An O atom (neighbours Ga at 1.82 Å (which has 5 O), Zn at 1.94 Å (4 O), In at 2.10 Å (6 O)) in amorphous 5:1:6 indium-gallium-zinc oxide (pristine structure from quench run 6) was studied in LAK ΔSCF on r2SCAN geometries (remark: not checked against measurements; a learned potential made the glass), where its XPS chemical shift ΔEb of the O 1s level relative to its mean in the defect-free film equals 0.01 eV.
An O atom (in C4H13N2OTi; bonded to H and Ti; accepting an H bond from O) of the adsorbed product of the step O-Ti(NMe2)3* + H2O → O-Ti(NMe2)2(OH)* + HNMe2 (earlier: Ti(NMe2)4 binds at O-H and loses NMe2 as HNMe2) on hydroxyl-terminated hexagonal La2O3(0001) with a surface OH density of 10.0 nm⁻² (adsorbed at a surface density of 0.83 × 10¹⁴ per cm²) was studied in PBEsol ΔSCF on r2SCAN+rVV10 geometries (remark: its lab check passed, but had no case like this; one of several forms of this termination; the surface is metastable, as it has a lower form; the substrate's O line converged slowly; the product may have lower forms; a little less sure, as it converged slowly), where its O 1s core-level shift with respect to the substrate line equals 2.57 eV.
An O atom (bonded to 3 Al at 1.77 to 1.87 Å; 2.5 Å from the defect's centre; 2.7 Å into the amorphous Al2O3 from the interface) at an O vacancy (charge 0; 3.3 Å into the amorphous Al2O3 from the interface) in a stack of amorphous Al2O3 on an amorphous In3GaZn2O8 substrate was studied in r2SCAN ΔSCF on HSE06 geometries (remark: atoms' shifts narrowly missed their lab check; one small model of the interface), where its oxygen 1s binding energy minus its average over the interior of the amorphous Al2O3 lacking the defect equals 0.09 eV.
Within r2SCAN ΔSCF, an O atom (neighbours Ga at 1.89 Å (which has 4 O), In at 2.10 Å (5 O), In at 2.18 Å (6 O), In at 2.33 Å (5 O); 2.7 Å from the defect) at interstitial H (charge -1; as H on metal; nearest metals In at 1.9 Å, In at 2.0 Å, Zn at 2.3 Å, Zn at 2.8 Å and In at 3.2 Å) in amorphous In-Ga-Zn oxide (In:Ga:Zn = 3:1:2) (remark: not checked against measurements; a learned potential made the glass; usually not the lowest form at this charge; without the cell's charged background, about 0.2 eV higher per unit of positive charge) is found to have a XPS chemical shift ΔEb of the O 1s level relative to its mean in the defect-free film of 0.21 eV.
Within r2SCAN ΔSCF, an O atom (of a hydroxyl; neighbours Zn at 2.07 Å (which has 4 O), Zn at 2.10 Å (4 O), In at 2.20 Å (5 O); H at 0.982 Å; 0.98 Å from the defect) at interstitial H (charge -1; as a hydroxyl; nearest metals Zn at 2.3 Å, Zn at 2.3 Å, Zn at 2.6 Å, In at 2.6 Å and In at 2.6 Å) in a-In-Zn-O (cation ratio In:Zn = 1:5) (remark: a learned potential made the glass; metals trap two of the electrons, and in HSE06 such forms are almost never as stable as charge +1; without the cell's charged background, about 0.2 eV higher per unit of positive charge) is found to have a XPS chemical shift ΔEb of the O 1s level relative to its mean in the defect-free film of 1.89 eV.
An O atom (neighbours Ga at 1.86 Å (which has 4 O), Ga at 1.91 Å (4 O), Ga at 2.06 Å (5 O); 1.6 Å from the defect) at an O vacancy (charge +2; the missing O was bonded to 2 Ga and 1 Zn; nearest metals Ga at 2.0 Å, Ga at 2.1 Å, Zn at 2.5 Å, Ga at 3.6 Å and Zn at 3.7 Å) in a-Ga-Zn-O (cation ratio Ga:Zn = 5:1) was studied in HSE06 ΔSCF on r2SCAN geometries (remark: not checked against measurements; a learned potential made the glass; without the cell's charged background, about 0.2 eV higher per unit of positive charge), where its XPS chemical shift ΔEb of the O 1s level relative to its mean in the defect-free film equals 0.78 eV.
Within LAK ΔSCF on r2SCAN geometries, an O atom (neighbours Ga at 1.87 Å (which has 5 O), Ga at 1.94 Å (5 O), In at 2.08 Å (5 O)) in amorphous In-Ga oxide (In:Ga = 1:5) (defect-free, quenched sample 6) (remark: not checked against measurements; a learned potential made the glass) is found to have a XPS chemical shift ΔEb of the O 1s level relative to its mean in the defect-free film of -0.54 eV.
An O atom (neighbours Zn at 1.91 Å (which has 4 O), Zn at 2.05 Å (5 O), In at 2.16 Å (5 O), In at 2.42 Å (5 O); 2.99 Å from the defect) at an O vacancy holding two H (charge 0; as two H on metals; the missing O was bonded to 2 In and 2 Zn; nearest metals Zn at 1.8 Å, In at 2.2 Å, In at 2.4 Å, Zn at 2.6 Å and Ga at 3.3 Å) in amorphous 1:1:2 indium-gallium-zinc oxide was studied in LAK ΔSCF on r2SCAN geometries (remark: not checked against measurements; a learned potential made the glass), where its XPS chemical shift ΔEb of the O 1s level relative to its mean in the defect-free film equals -0.67 eV.
Within PBEsol ΔSCF on r2SCAN+rVV10 geometries, an O atom (in C2H5O; bonded to C, and to Zr of the surface; accepting an H bond from O) of reacted EtOH (split into C2H5O (on Zr) and H (on O)) on clean monoclinic ZrO2(001) slab (adsorbed at a surface density of 0.93 × 10¹⁴ per cm²) (remark: not checked against measurements; the surface is metastable, as it has a lower form; other products may be lower) is found to have an O 1s core-level shift relative to O bonded to H and C in gaseous EtOH of -2.12 eV.
Within HSE06 ΔSCF on r2SCAN+rVV10 geometries, an O atom (bonded to C, and to Si of the surface; O-C 1.34 Å, O-surface Si 1.65 Å) of intact adsorbed dicobalt hexacarbonyl tert-butylacetylene on bare β-Si3N4 (0001) surface (adsorbed at a surface density of 0.67 × 10¹⁴ per cm²) (remark: not checked against measurements; the surface is metastable, as it has a lower form; partly dissociated, with a bond stretched by over 18%; at best metastable, as a reacted form is lower; a bond of the surface opens) is found to have a core-level O 1s binding-energy shift (relative to O bonded to C in gaseous CCTBA) of -1.09 eV.
The O atom (of those within 4 Å) whose 1s level changes most at an O vacancy (charge 0) in amorphous In-Ga-Zn oxide (In:Ga:Zn = 4:1:1) was studied in r2SCAN ΔSCF (remark: not checked against measurements; a learned potential made the glass; some sites may ionize in a larger cell; some sites aren't minima in HSE06; some sites include a lasting rearrangement of the glass), where its O 1s ⟨ΔEb⟩ over 25 sites (zero at the mean O binding energy of the film without defects) equals 0.09 eV, its shift in O 1s core-electron binding energy (ΔCEBE) from the O average of the film without defects, minimum of 25 sites equals -0.77 eV, its shift in O 1s core-electron binding energy (ΔCEBE) from the O average of the film without defects, maximum of 25 sites equals 1.24 eV, its 1σ spread of the O 1s core-level binding-energy shift over 25 sites equals 0.49 eV, its mean core-level binding-energy shift ΔEB of O 1s (4 sites bonded to 2 In and 1 Ga, zero at the O average of the defect-free film) equals 0.25 eV and its mean core-level binding-energy shift ΔEB of O 1s (3 sites bonded to 2 In and 1 Zn, zero at the O average of the defect-free film) equals -0.45 eV.
An O atom (neighbours Ga at 1.81 Å (which has 4 O), Zn at 1.92 Å (4 O), Zn at 2.01 Å (4 O); 3.58 Å from the defect) at an O vacancy holding one H (charge -1; as H on metal; the missing O was bonded to 2 Ga and 2 Zn; nearest metals Ga at 1.7 Å, Zn at 2.1 Å, Ga at 2.3 Å, Zn at 2.4 Å and Zn at 2.8 Å) in a-Ga-Zn-O (cation ratio Ga:Zn = 1:1) was studied in r2SCAN ΔSCF (remark: not checked against measurements; a learned potential made the glass; it may ionize in a larger cell; metals trap two of the electrons; without the cell's charged background, about 0.2 eV higher per unit of positive charge), where its XPS chemical shift ΔEb of the O 1s level relative to its mean in the defect-free film equals -0.62 eV.
An O atom (neighbours In at 2.10 Å (which has 5 O), In at 2.14 Å (5 O), In at 2.19 Å (5 O), In at 2.21 Å (6 O); 3.18 Å from the defect) at an O vacancy holding one H (charge +1; as H on metal; the missing O was bonded to 2 In and 2 Zn; nearest metals Zn at 1.8 Å, Zn at 2.0 Å, In at 2.1 Å, In at 3.0 Å and In at 3.7 Å) in a-In-Zn-O (cation ratio In:Zn = 2:1) was studied in LAK ΔSCF on r2SCAN geometries (remark: not checked against measurements; a learned potential made the glass; includes a lasting rearrangement of the glass; without the cell's charged background, about 0.2 eV higher per unit of positive charge), where its XPS chemical shift ΔEb of the O 1s level relative to its mean in the defect-free film equals 0.73 eV.
Within HSE06 ΔSCF, an O atom (bonded to 2 Si at 1.64 to 1.65 Å with an angle of 115°; 4.7 Å from the defect's centre; 1.4 Å into the amorphous SiO2 from the interface) at an O vacancy (charge 0; 5.2 Å into the amorphous SiO2 from the interface) in a stack of SiO2/Si3N4 interface (remark: atoms' shifts narrowly missed their lab check; one small model of the interface) is found to have an O 1s binding energy shift with respect to the same atom without the defect of 0.02 eV.
Within RPBE ΔSCF on r2SCAN+rVV10 geometries, an O atom (bonded to 3 Ta of the surface) of reacted NO (split into N (on Ta) and O (on Ta)) on bare (110)-oriented tantalum surface (adsorbed at a surface density of 0.81 × 10¹⁴ per cm²) (remark: not checked against measurements; other products may be lower) is found to have a shift in O 1s core ionisation energy (binding energy plus adsorbate-free surface work function) relative to oxygen attached to 2 H in H2O gas of -4.62 eV.
An O atom (in C10H14IrO4; bonded to C and Ir; O-C 1.28 Å, O-Ir 2.04 Å) of the adsorbed product of the step O-H* + Ir(acac)3 → O-Ir(acac)2* + Hacac on hydroxyl-covered (0001) face of alpha-Al2O3 bearing 15.3 bridged OH groups per square nanometre (adsorbed at a surface density of 0.73 × 10¹⁴ per cm²) was studied in r2SCAN ΔSCF on r2SCAN+rVV10 geometries (remark: not checked against measurements; the product may have lower forms), where its core-level O 1s binding-energy shift (relative to O bonded to C and Ir in gaseous Ir(acac)3) equals -1.62 eV, its initial-state part of the O 1s shift (relative to O bonded to C and Ir in gaseous Ir(acac)3) equals -0.97 eV and its final-state (screening) part of the O 1s shift (relative to O bonded to C and Ir in gaseous Ir(acac)3) equals -0.65 eV.